Calculated properties

## PbSi5C6 (space group C222)
DFT-LDA results
calculated bandgap energy: 1.54 eV

## C15 NbCo2 (space group Fd-3m), uniaxial [111] strain of +3%, laterally clamped
r2SCAN meta-GGA results
DOS near EF (about ±0.2 eV): 1.539 states/eV per atom
energy difference ΔE with respect to the unstrained lattice: 14.60 meV per atom
stress along the uniaxial loading direction (positive for tension): 11.76 GPa

## MoPAs (space group Cmc21)
r²SCAN+rVV10 results
DOS near EF (about ±0.2 eV): 0.160 states/eV per atom

## K2CaCdBiSb (space group I212121)
HSE06 hybrid DFT results
calculated bandgap energy: 0.94 eV

## Ti6Ga2N (space group I4/mmm)
HLE17 results
DOS near EF (about ±0.2 eV): 1.315 states/eV per atom

## Pd3Cu2Ag (space group P-3m1)
EAM (force field) results
highest phonon frequency at q = 0 for the cell used in the calculation: 206.7 cm^-1
alloy formation enthalpy from the Pm-3m parent compounds PdCu and PdAg: 13.42 meV per atom

## InCl (space group Cmcm), -0.75% biaxial strain in the (001) plane
DFT (PBEsol) results
calculated min. direct gap: 1.029 eV

## GaB2P2Sb (space group P3m1), pressure: 5 GPa
HSE06 hybrid DFT results
calculated min. direct gap: 1.295 eV

## Ba2TiSnS6 (space group Fm-3m)
DFT-LDA results
compression modulus: 77 GPa

## Al2BiSe (space group R-3m)
HSE06 hybrid DFT results
compression modulus: 63 GPa

## HfAu5 (space group P-62m)
HISS results
remark: without LO-TO splitting
highest Γ-point phonon frequency: 139 cm^-1

## CuSi2 (space group Fm-3m)
HSE06 hybrid DFT results
calculated bandgap energy: 0.00 eV

## SrPdAg4 (space group P-6m2)
DFT (PBEsol) results
bulk resistivity at room temperature: 6.6 μΩ cm

## BaSr5Ni2O8 (space group C2)
DFT (PBEsol) results
longitudinal acoustic velocity (polycrystalline average): 5.275 km/s
S-wave velocity of the polycrystalline material: 2.921 km/s
Debye temperature from elastic constants: 388.2 K

## CaLa2Se4 (space group Fd-3m), on the lattice of SrLa2Se4
DFT (PBEsol) results
lowest zone-center optical phonon frequency (negative if imaginary): 34.51 cm^-1
average high-frequency dielectric constant: 5.497
n_avg (long-wavelength limit, mean over directions): 2.345
Δn (ne − no): 0.000

## TiPtS2Se2 (space group P3m1)
r²SCAN+D3(BJ) results
mean atomic volume: 20.6 Å^3/atom

## AgScZr2 (space group P4mm)
MACE-MPA-0 (machine-learned potential) results
lowest zone-center optical phonon frequency (negative if imaginary): 86.99 cm^-1

## Mg3Zn3S4Te2 (space group P3m1)
DFT (PBEsol) results
remark: without LO-TO splitting
highest Γ-point phonon frequency: 382 cm^-1

## CsSrInBr6 (space group P312)
HSE06 hybrid DFT results
calculated min. direct gap: 4.140 eV

## Na2PbCl4 (space group Cmmm)
DFT (PBEsol) results
remark: without LO-TO splitting
highest Γ-point phonon frequency: 196 cm^-1

## HfZr2S2Se4 (space group P3m1)
GLLB-SC results
conduction-band effective mass: 0.57 mₑ

## VW2CN2 (space group C2), pressure: 10 GPa
DFT (PBEsol) results
mean atomic volume: 9.4 Å^3/atom

## Al3InO4 (space group Amm2)
DFT (PBEsol) results
hole conductivity effective mass (directional harmonic mean): 0.955 mₑ
highest phonon frequency at q = 0 for the cell used in the calculation: 700.4 cm^-1

## Ag3BiS4 (space group I-42m), at the lattice parameters of Ag3BiSe4
HSE06 hybrid DFT results
remark: doubtful
calculated min. direct gap: 0.411 eV